First-principles data

Sc4HfTiIn6 (I4/mmm, no. 139) was studied in DFT (r2SCAN) (remark: doubtful: the cells may be in different spin or electronic states, so their differences needn't come from the stated change), where its frequency of the highest optical mode at Γ in the computed cell equals 248.2 cm-1 and its E_mix (ref. Sc2HfIn3 and Sc2TiIn3, both P4/mmm) equals -9.118 meV/atom.
BiSbSe3 (R3m) (at 3 GPa) was studied in HSE06+D3(BJ), where its mean atomic volume equals 25 Å³/atom.